Compound; Symmetry; Functional; Remark; Formation energy per atom [eV atom⁻¹]
Co2PdNi3; C2/m; HSE06; doubtful: it includes the strain energy of another functional's geometry; -0.12
RbSmSe2; R-3m; BEEF-vdW; doubtful: it includes the strain energy of another functional's geometry; -1.57
Ca4GeTe3Se2; P1; PET-OMAD-S (machine-learned potential); -; -1.44
Cr4AgZnSe8; F-43m; r2SCAN; -; -0.75
Pt2PdTe6; P-31m; PBEsol; -; -0.40
MgMnCu2S4; I-42m; HSE06; doubtful: it includes the strain energy of another functional's geometry; -0.68
Mn6Fe5Ge; Cmmm; r2SCAN; doubtful: it includes the strain energy of another functional's geometry; 0.19
InAl2As2Sb; I-4m2; SevenNet-l3i5 (machine-learned potential); -; -0.29
Mg3Y3Zn2Al; P-62m; HSE06; doubtful: it includes the strain energy of another functional's geometry; -0.31
Ge2SnF8; C2/m; LDA; doubtful: it includes the strain energy of another functional's geometry; -2.44
Co2Hf3Si4; C2/m; MACE-MPA-0 (machine-learned potential); -; -0.77
Ti8C4NO3; R-3m; PBEsol; -; -1.78